Simulation summary

Within r²SCAN+rVV10, Zn2In2S5 (R3m) (orbitals: In S Zn) is found to have a depth of the highest occupied state below the vacuum level in an isolated layer of 5.40 eV, a vacuum potential step across an isolated monolayer of 3.68 eV, a calculated Eg(monolayer) − Eg(bulk) of -0.37 eV, a total magnetic moment per area of an isolated single layer of 0 μB per nm² and an exfoliation energy of 55.3 meV/Å^2.